DFT results

* non-crystalline InGaZnO4, O atom (bonded to 2 In, 1 Ga and 1 Zn; 2.96 Å from the defect) at interstitial H (charge -1; as H on metal; nearest metals Ga at 1.6 Å, In at 2.5 Å, In at 2.8 Å, In at 3.1 Å and Ga at 3.2 Å): r²SCAN (remark: such values missed their lab check; a learned potential made the glass; usually not the lowest form at this charge) ¹⁷O NMR quadrupolar coupling parameter C_Q -3.19 MHz, EFG tensor asymmetry 0.25